Calculated properties

chalcopyrite ZnSnN2 [I-42d, #122], (111) slab by PBEsol => γ_surf 1.82 J/m2
BiSi2Se6 [P-1, #2] by r2SCAN+rVV10 => average volume per atom 28.6 Å^3/atom
Zn2Ti2O5 [P2/m, #10] by r2SCAN+U => D_calc 4.88 g/cc, E_hull (compound itself excluded from the hull) 276 meV atom⁻¹, density of states at the Fermi level 0.20 per eV per atom
SrRu2O6 [P-31m] by r2SCAN => average volume per atom 13.8 Å^3/atom
NaV3O6 [P63/m] by r2SCAN => shear elastic modulus 87 GPa, Young modulus 223 GPa
TiW4Si3 [I4/mcm], (321) surface by r2SCAN => work function Φ 4.35 eV
CaV4CoInSi [Cmcm, #63] by r2SCAN (remark: the magnetic order is undecided) => max. atomic moment 1.68 μ_B, magnetization 0.03 T, magnitude of the spin polarisation of the Fermi-level density of states 3 %
Ti2SnO6 [P21/c, #14] by PET-MAD, harmonic, on a structure that the potential relaxed and DFT didn't => minimum optical mode frequency at Γ from a machine-learning force field (MLFF, imaginary modes negative) 44 cm^-1, maximum phonon frequency at Γ from a machine-learned interatomic potential (no NAC) 814 cm^-1, lowest vibrational wavenumber among modes that double the unit cell (machine-learned force field, negative when imaginary) 20 cm^-1, largest imaginary phonon frequency from a machine-learning potential (given as negative, 0 if none) 0 cm^-1, upper limit of the phonon spectrum predicted by an ML potential 839 cm^-1, average phonon frequency from a machine-learning interatomic potential 380 cm^-1
Nb3Ni [Pm-3n, #223], (100) slab, no spin by r2SCAN => γ_surf 2.57 J/m2
pyrite-type NiP2 by r2SCAN => magnetic moment 0.00 μ_B/atom
MnGaB [Cmcm, #63] by r2SCAN => D_calc 6.86 g/cc, E_hull (compound itself excluded from the hull) 157 meV atom⁻¹, E_coh 4.24 eV atom⁻¹, density of states at the Fermi level 0.27 per eV per atom
NiPd2Cu5 [I4/mmm, #139], double counting: fixed, bands: r2scan, kelvin: 600 by r2SCAN+DMFT at 600 K with a fixed double counting, paramagnetic => DMFT gap in the paramagnetic phase 0.0 eV, m*/m_band (DMFT) 1.30, electronic specific heat coefficient γ per formula unit from dynamical mean-field theory 10.3 mJ/(mol K²), maximum persistent local moment μ_loc (one Cartesian component, paramagnetic DMFT) 0.20 μ_B, highest DMFT-calculated instantaneous local moment along the quantization axis 0.96 μ_B
CaNiAl2 [Cmcm, #63] by r2SCAN => bulk modulus K 64 GPa
MgTi3O6 [R-3, #148] by r2SCAN => D_calc 4.23 g/cc, E_hull (compound itself excluded from the hull) 12 meV atom⁻¹, E_coh 6.47 eV atom⁻¹
Na3RuO4 [P2/c, #13] by r2SCAN => average volume per atom 11.6 Å^3/atom
TaNbSb2 [C2/m, #12] by r2SCAN+rVV10 => average volume per atom 21.4 Å^3/atom